Task: estimate the PBEsol result for a substitutional Pb impurity at the Ga site in La₂Ag₃GaAl₄ (space group P4̄m2) (1 in 4).
Answer: density of states within about 0.4 eV of the Fermi level 0.460 states/eV per atom

Q: What does HSE06 give for TiAuIn (space group Cmcm) (remark: doubtful: the average over energy may be far from the value at the Fermi level itself, and can even change the other way)?
A: The density of states within about 0.4 eV of the Fermi level is 0.528 states/eV per atom.

Q: What does AK13 give for Pb6Cd2SeTe7 (space group Pm)?
A: The calculated widest gap near the Fermi level is 0.903 eV and the calculated gap between filled and empty levels is 0.903 eV.

Q: What does r²SCAN give for neutral Sb on the Lu site in LuSb₂O₄Cl (space group P4/mmm) (32-atom cell, from the pure elements)?
A: The defect formation energy is 7.97 eV.

Q: What does HSE06 give for a (11-20) film of CaLa2Ir (about 8 Å thick (on the ordered crystal's own axes), with Y for the outermost Ca)?
A: The net moment is 0.20 μB/atom.

Task: estimate the r²SCAN result for the neutral Pd vacancy in Ca₃Pd₂Ag (space group P4/mmm) (24-atom cell).
Answer: mean outward shift of the defect site's first shell of neighbours 0.025 Å and largest shift of a host atom 0.067 Å

Q: What does r²SCAN give for KAg₃F₆ (space group Cmmm)?
A: The volume is 16.4 Å³/atom.

Q: What does PBEsol give for the (11-20) surface of NdTlS2 (space group R-3m) (4.1 Å film)?
A: The electron affinity is 4.18 eV.

Q: What does PBEsol+D3(BJ) give for neutral interstitial Cu in Zn₃Se₂Te (space group P3m1) (24-atom cell) (remark: doubtful)?
A: The net spin moment of the cell is 0.001 μB and the largest spin moment on one atom is 0.000 μB.

Task: estimate the HSE06 result for a substitutional Ti impurity at the Zr site in Mg₂ZrIr₃ (space group P2/m) (1 in 8) (remark: doubtful: it includes the strain energy of another functional's geometry).
Answer: substitution energy 0.01 eV

Task: estimate the r²SCAN result for neutral Ru on the Sn site in ZrRu₂Sn (space group P4/mmm) (32-atom cell).
Answer: mean outward shift of the defect site's first shell of neighbours -0.017 Å and largest shift of a host atom 0.095 Å

Q: What does SCAN give for the neutral vanadium vacancy (next to 4 Ti and 4 V) in TiV₃ (space group Fm3̄m) (32-atom cell, V-rich) (remark: doubtful: it includes the strain energy of another functional's geometry)?
A: The defect formation energy is 1.09 eV.

Task: estimate the HSE06 result for a substitutional Si impurity at the C site in SrCF (space group C2/m) (1 in 8).
Answer: calculated widest gap near the Fermi level 3.191 eV and calculated gap between filled and empty levels 3.191 eV

Task: estimate the PBEsol result for the NaLi₂Sb(110) surface (space group Fm3̄m) (16.7 Å film).
Answer: ionization energy 3.73 eV

Task: estimate the PET-OMAD-S (machine-learned potential) result for Ba₆Au₂Al (space group Fmmm) (remark: without LO-TO splitting).
Answer: top optical phonon 169 cm-1

Task: estimate the PBEsol result for the (100) surface of CaFeO2Cl (space group C2/m) (4.7 Å film) (remark: not the ground state).
Answer: density of states within about 0.2 eV of the Fermi level 0.709 states/eV per atom, spin polarisation near the Fermi level -76.50 % and largest spin moment on one atom 2.641 μB

Task: estimate the MS0 result for N substituting for O (4-fold site) in NaUO3 (space group Pnma) (1 in 24) (remark: doubtful: it includes the strain energy of another functional's geometry).
Answer: substitution energy 4.15 eV

Q: What does PBEsol give for Cd₄ZnSe₂Te₃ (space group Imm2)?
A: The mean electron mass is 0.05 m_e.

Task: estimate the PBEsol result for a substitutional Sr impurity at the Ba site in BaAg₂Sb₂ (space group Cmme) (1 in 6).
Answer: density of states within about 0.4 eV of the Fermi level 0.297 states/eV per atom

Task: estimate the SevenNet-0 (machine-learned potential) result for Pb₄CdSe₂STe₂ (space group Cm).
Answer: volume 29.9 Å³/atom

Q: What does SevenNet-0 (machine-learned potential) give for Co₂RuNiCu₃ (space group Amm2)?
A: The bulk modulus is 149 GPa.

Task: estimate the r²SCAN result for the Pt₂AuZn₆(001) surface (space group C2/m) (15.7 Å film).
Answer: mean distance to the nearest neighbour 2.605 Å, distance between the film's outermost nuclei 14.50 Å and shortest distance between two atoms 2.483 Å

Q: What does DD-RSH-CAM give for a substitutional Zn impurity at the Hg site in AgHg₂AlSe₄ (space group I4̄2m) (1 in 8)?
A: The calculated widest gap near the Fermi level is 1.268 eV and the calculated gap between filled and empty levels is 1.268 eV.

Q: What does r²SCAN give for the neutral C vacancy (site 3 of 5) in SnSi₄C₅ (space group Cm) (30-atom cell, from the pure elements)?
A: The defect formation energy is 2.09 eV.